First-principles data

1. MoTaS4 [P-6m2], neutral Mo vacancy, 24-atom cell: PBE+D3(BJ) near-Fermi-level density of states (DOS, window half-width ≈ 0.4 eV) 0.684 states/eV per atom
2. Sn2SSe3 [Pc], sheet, 1-layer-thick film: optB88-vdW (remark: doubtful) electron affinity χ 5.31 eV
3. WMoCuAl5 [P4/mmm], Si substituting for Al (next to 8 Al and 4 W), 1 in 20: GGA-PBEsol near-Fermi-level density of states (DOS, window half-width ≈ 0.4 eV) 0.224 states/eV per atom
4. ZnGeN2 (zinc germanium nitride) [R3m], (11-20) face, t_film = 4.8 Å: GGA-PBE mean nearest-neighbour distance 1.842 angstrom, z_max − z_min of the slab's atomic positions 3.642 angstrom, shortest interatomic distance d_min 1.759 angstrom
5. MnTe (manganese telluride) [P6_3/mmc], (11-20) face, t_film = 6.1 Å: SevenNet-0 (machine-learned potential) specific surface energy 0.52 J/m^2
6. B4N3P(010) surface [Cm], t_film = 4.1 Å: HSE06@PBE computed energy band gap 2.75 eV
7. Li2TaSbN4(010) surface [C2/m], t_film = 7.7 Å: DFT-LDA specific surface energy 2.19 J/m^2
8. wurtzite gallium phosphide(10-10) surface [P6_3mc], t_film = 16.8 Å: PBE+D3(BJ) (remark: doubtful: it includes the strain energy of another functional's geometry) specific surface energy 0.89 J/m^2; vs expt.: GaP (zinc-blende, F-43m): surface energy 1.9 J/m² ((110) face)